Simulation summary

Zn2CdS3 (Cmc21), (110) surface, 11.7 Å film
functional: r2SCAN
mean NN distance: 2.330 Å
height difference between the highest and lowest nuclei in the film: 10.06 Å
shortest interatomic distance: 2.242 Å

Sn3MgO4, neutral vacancy on the magnesium sublattice (VMg) in a sheet, 32-atom cell
functional: PBEsol
total spin magnetic moment of the cell: 2 μ_B
highest spin magnetic moment among all atomic sites: 0.113 μ_B

tetragonal ordered Ta0.5Nb2.5Ir (P-4m2, No. 115), zirconium-for-niobium substitution (ZrNb) (site 2 of 2), 1 in 20
functional: r²SCAN+SOC
ΔE_sub: 0.00 eV

tetragonal ordered Mg0.75Zn0.25O (P4/nmm, No. 129)
functional: rVV10
calculated E_g: 2.56 eV